[vdW-DF3-opt2] Cs2Ag2Cl in P4/mmm: volume = 32 Å³ per atom
[r2SCAN+rVV10] Li₂Ge₃ON₄ in Cm: volume = 11 Å³ per atom